## Cu₄Cd₂SiGeS₈ (space group Amm2), constrained to the Cu₄Zn₂SiGeS₈ lattice
HSE06 results
theoretical E_gap: 2.26 eV